We ran DFT-r2SCAN on In$_{2}$O$_{3}$ in the Ia-3 structure with 1.04% substitution of O by S (4.8×10²⁰ cm⁻³) (periodic array of neutral dopants, at the undoped r2SCAN lattice, no spin-orbit coupling) (remark: not checked against measurements) and found that its conduction band velocity normalized to the undoped band's at the level one electron per dopant would reach (corrected for the dopant array's band folding) is 1, its spectral weight retained by the unfolded CB at the energy that one electron per dopant would fill it to is 99 %, its proportion of conduction-band wavefunction weight on S sites at E$_{F}$ assuming one electron per dopant is 0.6 % and its replaced-atom character of the undoped conduction band at the energy corresponding to a filling of one electron per dopant is 0.4 %.
When Zn$_{2}$SnO$_{4}$ (P$_{4122}$) doped with Sb on 3.12% of the Zn sites (7.7×10²⁰ cm⁻³) (periodic array of neutral dopants, site beside 4 O, at the undoped r2SCAN lattice, site symmetry 2, no spin-orbit coupling) is calculated with DFT-r2SCAN (remark: not checked against measurements), the folding-corrected band slope dE/dk at the Fermi surface relative to the undoped band's is 0.90, the unfolded spectral weight at the Fermi level is 86 %, the proportion of the band's wavefunction weight on Sb sites at E = E$_{F}$ is 2.8 % and the projected weight of the undoped band on the atom to be replaced, at the Fermi surface is 1.0 %.
When cubic BN (F-43m) with Sn on 1.56% of the B sites (1.3×10²¹ cm⁻³) (periodic array of neutral dopants, at the undoped r2SCAN lattice, no spin-orbit coupling) is calculated with LAK on r2SCAN geometries (remark: not checked against measurements), the folding-corrected band slope dE/dk at the Fermi surface relative to the undoped band's is 0.95, the unfolded spectral weight at the Fermi level is 94 %, the proportion of the band's wavefunction weight on Sn sites at E = E$_{F}$ is 8.0 % and the projected weight of the undoped band on the atom to be replaced, at the Fermi surface is 1.0 %.
When Si$_{3}$Ge in the P-4m2 structure with 0.521% substitution of Si by Bi (1.9×10²⁰ cm⁻³) (ordered alloy, periodic array of neutral dopants, site beside 2 Si and 2 Ge, at the undoped r2SCAN lattice, site symmetry mm2, no spin-orbit coupling) is calculated with DFT-r2SCAN (remark: not checked against measurements; another form is close in energy, and other methods may prefer it), the folding-corrected band slope dE/dk at the Fermi surface relative to the undoped band's is 0.96, the unfolded spectral weight at the Fermi level is 94 %, the proportion of the band's wavefunction weight on Bi sites at E = E$_{F}$ is 2.3 % and the projected weight of the undoped band on the atom to be replaced, at the Fermi surface is 0.4 %.
When 4H-SiC:Mg (P63mc, [Mg] = 1.3×10²¹ cm⁻³, 2.78% of C sites) (periodic array of neutral dopants, site beside 4 Si (quasi-cubic), at the undoped r2SCAN lattice, site symmetry 1, no spin-orbit coupling) is calculated with HSE06 on r2SCAN geometries (remark: not checked against measurements; another form is close in energy, and other methods may prefer it), the doped-to-pristine valence band velocity ratio with band folding removed, at the level reached by one hole per dopant is 0.93, the Bloch character retained by the unfolded valence band at the energy to which one hole per dopant would empty it is 84 %, the share of the band on Mg in the valence band at the level that one hole per dopant would reach is 0.2 % and the fraction of undoped valence-band states on the atom that the dopant replaces, at E$_{F}$ for one hole per dopant is 1.9 %.
We ran LAK on r2SCAN geometries on rutile GeO2 (P42/mnm) with Sn on 4.17% of the Ge sites (1.5×10²¹ cm⁻³) (periodic array of neutral dopants, at the undoped r2SCAN lattice, no spin-orbit coupling) (remark: not checked against measurements) and found that its conduction band velocity normalized to the undoped band's at the level one electron per dopant would reach (corrected for the dopant array's band folding) is 0.99, its spectral weight retained by the unfolded CB at the energy that one electron per dopant would fill it to is 99 %, its proportion of conduction-band wavefunction weight on Sn sites at E$_{F}$ assuming one electron per dopant is 1.4 % and its replaced-atom character of the undoped conduction band at the energy corresponding to a filling of one electron per dopant is 2.4 %.
We ran DFT-r2SCAN on F-43m SiGe containing 7.3×10²⁰ cm⁻³ of Be_Ge defects (3.12% of Ge sites) (ordered alloy, periodic array of neutral dopants, at the undoped r2SCAN lattice, no spin-orbit coupling) (remark: not checked against measurements) and found that its folding-corrected band slope dE/dk at the Fermi surface relative to the undoped band's is 0.99, its unfolded spectral weight at the Fermi level is 86 %, its proportion of the band's wavefunction weight on Be sites at E = E$_{F}$ is 4.7 % and its projected weight of the undoped band on the atom to be replaced, at the Fermi surface is 1.9 %.
When InGaZnO4 (R3m) with Y on 11.1% of the In sites (1.4×10²¹ cm⁻³) (crystal with Ga and Zn in separate layers, periodic array of neutral dopants, at the undoped r2SCAN lattice, no spin-orbit coupling) is calculated with LAK on r2SCAN geometries (remark: not checked against measurements), the conduction band velocity normalized to the undoped band's at the level one electron per dopant would reach (corrected for the dopant array's band folding) is 1, the spectral weight retained by the unfolded CB at the energy that one electron per dopant would fill it to is 96 %, the proportion of conduction-band wavefunction weight on Y sites at E$_{F}$ assuming one electron per dopant is 0.8 % and the replaced-atom character of the undoped conduction band at the energy corresponding to a filling of one electron per dopant is 2.9 %.
When F-43m InP with [Y_In] = 1.2×10²¹ cm⁻³ (6.25% of In sites) (periodic array of neutral dopants, at the undoped r2SCAN+rVV10 lattice, no spin-orbit coupling) is calculated with DFT-r2SCAN (remark: not checked against measurements), the conduction band velocity normalized to the undoped band's at the level one electron per dopant would reach (corrected for the dopant array's band folding) is 0.96, the spectral weight retained by the unfolded CB at the energy that one electron per dopant would fill it to is 79 %, the proportion of conduction-band wavefunction weight on Y sites at E$_{F}$ assuming one electron per dopant is 4.5 % and the replaced-atom character of the undoped conduction band at the energy corresponding to a filling of one electron per dopant is 3.7 %.
We ran r2SCAN on r2SCAN+rVV10 geometries on Mo-site-doped 2H-MoTe$_{2}$ (P63/mmc) with an atomic ratio Re/(Mo + Re) of 2% (2.6×10²⁰ cm⁻³) (bulk layered crystal, periodic array of neutral dopants, at the undoped r2SCAN+rVV10 lattice, site symmetry mm2, no spin-orbit coupling) (remark: not checked against measurements; another form is close in energy, and other methods may prefer it) and found that its conduction band velocity normalized to the undoped band's at the level one electron per dopant would reach (corrected for the dopant array's band folding) is 0.97, its spectral weight retained by the unfolded CB at the energy that one electron per dopant would fill it to is 94 %, its proportion of conduction-band wavefunction weight on Re sites at E$_{F}$ assuming one electron per dopant is 2.3 % and its replaced-atom character of the undoped conduction band at the energy corresponding to a filling of one electron per dopant is 1.6 %.
When F-43m GaSb with [Sn_Ga] = 1.1×10²¹ cm⁻³ (6.25% of Ga sites) (periodic array of neutral dopants, at the undoped r2SCAN+rVV10 lattice, no spin-orbit coupling) is calculated with HSE06 on r2SCAN geometries (remark: not checked against measurements), the folding-corrected band slope dE/dk at the Fermi surface relative to the undoped band's is 1.02, the unfolded spectral weight at the Fermi level is 84 %, the proportion of the band's wavefunction weight on Sn sites at E = E$_{F}$ is 9.8 % and the projected weight of the undoped band on the atom to be replaced, at the Fermi surface is 2.9 %.
We ran LAK on r2SCAN geometries on 4H-SiC:Tl (P63mc, [Tl] = 1.3×10²¹ cm⁻³, 2.78% of C sites) (periodic array of neutral dopants, site beside 4 Si (hexagonal), at the undoped r2SCAN lattice, site symmetry 3m, no spin-orbit coupling) (remark: not checked against measurements; another form is close in energy, and other methods may prefer it) and found that its doped-to-pristine valence band velocity ratio with band folding removed, at the level reached by one hole per dopant is 0.91, its Bloch character retained by the unfolded valence band at the energy to which one hole per dopant would empty it is 77 %, its share of the band on Tl in the valence band at the level that one hole per dopant would reach is 0.4 % and its fraction of undoped valence-band states on the atom that the dopant replaces, at E$_{F}$ for one hole per dopant is 2.1 %.
When F-43m InSb containing 9.0×10²⁰ cm⁻³ of Te_Sb defects (6.25% of Sb sites) (periodic array of neutral dopants, at the undoped r2SCAN+rVV10 lattice, no spin-orbit coupling) is calculated with TASK on r2SCAN geometries (remark: not checked against measurements), the folding-corrected band slope dE/dk at the Fermi surface relative to the undoped band's is 0.97, the unfolded spectral weight at the Fermi level is 95 %, the proportion of the band's wavefunction weight on Te sites at E = E$_{F}$ is 4.4 % and the projected weight of the undoped band on the atom to be replaced, at the Fermi surface is 3.3 %.
We ran HSE06 on r2SCAN+rVV10 geometries on HfS$_{2}$ (P-3m1) with 5.56% of the S sites occupied by Br (1.7×10²¹ cm⁻³) (bulk layered crystal, periodic array of neutral dopants, at the undoped r2SCAN+rVV10 lattice, no spin-orbit coupling) (remark: not checked against measurements) and found that its folding-corrected band slope dE/dk at the Fermi surface relative to the undoped band's is 0.97, its unfolded spectral weight at the Fermi level is 95 %, its proportion of the band's wavefunction weight on Br sites at E = E$_{F}$ is 0.8 % and its projected weight of the undoped band on the atom to be replaced, at the Fermi surface is 1.4 %.
When cubic ZnS (F-43m) with Al on 3.12% of the Zn sites (8.0×10²⁰ cm⁻³) (periodic array of neutral dopants, at the undoped r2SCAN lattice, no spin-orbit coupling) is calculated with TASK on r2SCAN geometries (remark: not checked against measurements), the folding-corrected band slope dE/dk at the Fermi surface relative to the undoped band's is 0.99, the unfolded spectral weight at the Fermi level is 97 %, the proportion of the band's wavefunction weight on Al sites at E = E$_{F}$ is 1.8 % and the projected weight of the undoped band on the atom to be replaced, at the Fermi surface is 1.4 %.
When W-doped α-Ga$_{2}$O$_{3}$ (R-3c) with 6.25% of the Ga sites substituted (2.6×10²¹ cm⁻³) (periodic array of neutral dopants, at the undoped r2SCAN lattice, no spin-orbit coupling) is calculated with HSE06 on r2SCAN geometries (remark: not checked against measurements), the conduction band velocity normalized to the undoped band's at the level one electron per dopant would reach (corrected for the dopant array's band folding) is 0.98, the spectral weight retained by the unfolded CB at the energy that one electron per dopant would fill it to is 93 %, the proportion of conduction-band wavefunction weight on W sites at E$_{F}$ assuming one electron per dopant is 2.8 % and the replaced-atom character of the undoped conduction band at the energy corresponding to a filling of one electron per dopant is 3.2 %.
When zinc-blende SiC (3C, F-43m) with 3.12% Pb substitution on the Si sublattice (1.5×10²¹ dopants/cm³) (periodic array of neutral dopants, at the undoped r2SCAN lattice, no spin-orbit coupling) is calculated with TASK on r2SCAN geometries (remark: not checked against measurements), the conduction band velocity normalized to the undoped band's at the level one electron per dopant would reach (corrected for the dopant array's band folding) is 0.98, the spectral weight retained by the unfolded CB at the energy that one electron per dopant would fill it to is 93 %, the proportion of conduction-band wavefunction weight on Pb sites at E$_{F}$ assuming one electron per dopant is 2.3 % and the replaced-atom character of the undoped conduction band at the energy corresponding to a filling of one electron per dopant is 2.3 %.
When F-43m InP with [Al_In] = 1.2×10²¹ cm⁻³ (6.25% of In sites) (periodic array of neutral dopants, at the undoped r2SCAN+rVV10 lattice, no spin-orbit coupling) is calculated with TASK on r2SCAN geometries (remark: not checked against measurements), the conduction band velocity normalized to the undoped band's at the level one electron per dopant would reach (corrected for the dopant array's band folding) is 0.97, the spectral weight retained by the unfolded CB at the energy that one electron per dopant would fill it to is 95 %, the proportion of conduction-band wavefunction weight on Al sites at E$_{F}$ assuming one electron per dopant is 1.3 % and the replaced-atom character of the undoped conduction band at the energy corresponding to a filling of one electron per dopant is 3.3 %.
We ran LAK on r2SCAN geometries on anatase TiO$_{2}$ (I41/amd) containing 9.1×10²⁰ cm⁻³ substitutional H on O sites (1.56% site fraction) (periodic array of neutral dopants, at the undoped r2SCAN lattice, no spin-orbit coupling) (remark: not checked against measurements) and found that its folding-corrected band slope dE/dk at the Fermi surface relative to the undoped band's is 0.93, its unfolded spectral weight at the Fermi level is 96 %, its proportion of the band's wavefunction weight on H sites at E = E$_{F}$ is 0.0 % and its projected weight of the undoped band on the atom to be replaced, at the Fermi surface is 0.0 %.
When V-doped InGaZnO$_{4}$ (R3m, 11.1% of Ga sites substituted, 1.4×10²¹ cm⁻³) (crystal with Ga and Zn in separate layers, periodic array of neutral dopants, at the undoped r2SCAN lattice, site symmetry m, no spin-orbit coupling) is calculated with HSE06 on r2SCAN geometries (remark: not checked against measurements; another form is close in energy, and other methods may prefer it), the conduction band velocity normalized to the undoped band's at the level one electron per dopant would reach (corrected for the dopant array's band folding) is 0.97, the spectral weight retained by the unfolded CB at the energy that one electron per dopant would fill it to is 95 %, the proportion of conduction-band wavefunction weight on V sites at E$_{F}$ assuming one electron per dopant is 2.4 % and the replaced-atom character of the undoped conduction band at the energy corresponding to a filling of one electron per dopant is 1.8 %.